First-principles data

We ran r2SCAN+rVV10 on HfZrSeO5 in Pm (remark: doubtful: it includes the strain energy of another functional's geometry) and found that its ΔE_f is -2.62 eV/atom.

We ran DFT (PBEsol) on OsIn3 in P42/mnm and found that its bulk modulus is 106 GPa.

We ran DFT (PBEsol) on CoNi2Al in P4/mmm (using the CoNi2Ga cell parameters) and found that its total magnetic moment per atom is 0.44 Bohr magnetons per atom.

We ran MACE-MPA-0 (machine-learned potential) on MoNi3 in R-3m and found that its elastic stiffness constant C44 is 74.64 GPa, its Poisson's ratio (Hill) is 0.348, its polycrystalline longitudinal sound velocity is 5.650 km/s, its aggregate shear-wave velocity V_S is 2.727 km/s and its elastic-constant Debye temperature T_D is 396.3 K.